Calculated properties

Ti2Pt3 (C2/m) by GGA-PBEsol -> B_0 225 GPa
Zr2CO (P4mm) by DFT-LDA -> D(E) averaged from about 0.4 eV below to about 0.4 eV above E_F 0.317 states/eV per atom